InGaZnO4 in the amorphous phase, Zn atom (neighbours O at 2.04, 2.07, 2.08 and 2.11 Å; H at 1.71 Å; nearest metal Zn at 2.66 Å; 1.71 Å from the defect) at interstitial H (charge -1; as H on metal; nearest metals Zn at 1.7 Å, In at 1.9 Å, Zn at 2.4 Å, In at 3.1 Å and Ga at 3.5 Å)
functional: HSE06 ΔSCF on r2SCAN geometries
remark: not checked against measurements; a learned potential made the glass; usually not the lowest form at this charge; without the cell's charged background, about 0.2 eV higher per unit of positive charge
core-level Zn 2p binding-energy shift (relative to its element's mean in the defect-free film): -0.09 eV